First-principles data

The (1 1 0) facet of tetragonal CaYS2 (P4/mmm) (5.5 Å film) was studied in PBEsol, where its electronic density of states near the Fermi level (within about 0.2 eV) equals 0.339 states/eV per atom.
Within PBEsol, the (1 0 0) facet of tetragonal Al5PSb4 (I-4) (19.0 Å film) is found to have an ionisation energy of 4.75 eV.
trigonal CuGa3Ge (P3_121) was studied in r2SCAN, where its theoretical density equals 6.790 g/cm^3, its mean NN distance equals 2.483 angstrom, its unit-cell parameter a equals 6.038 angstrom, its lattice parameter c equals 8.023 angstrom, its mean interatomic distance between germanium and its 8 nearest neighbouring atoms equals 2.764 angstrom and its mean interatomic distance between gallium and its 8 nearest neighbouring atoms equals 2.733 angstrom.
A neutral nickel-on-arsenic antisite defect (NiAs) in triclinic NiBiAsO5 (P-1) (32-atom cell) was studied in PBEsol, where its M_tot per cell equals 9 μB and its maximum spin magnetic moment on a single atom equals 1.472 μB.
A sheet of monoclinic HfZrS2Se2 (Cm) (3 layers) was studied in rVV10, where its calculated smallest valence-to-conduction band gap at the same k-point equals 0.720 eV.
Within optB88-vdW, a neutral Mg-on-Ca antisite in BaCaMgZn (F-43m) (32-atom cell, from the pure elements) (remark: doubtful: it includes the strain energy of another functional's geometry) is found to have a formation energy of 0.54 eV.
A neutral silver monovacancy (VAg) in trigonal Mg6Ag2Ga (P-3m1) (36-atom cell, from the pure elements) was studied in PET-MAD-S 1.6 (machine-learned potential), where its formation energy equals 0.88 eV.
Within r2SCAN, arsenic on the selenium site (AsSe) (next to 3 Cd and 1 Mg) in tetragonal MgCd6ZnSe8 (I-4m2) (1 in 16) is found to have an energy of substitution of 2.39 eV.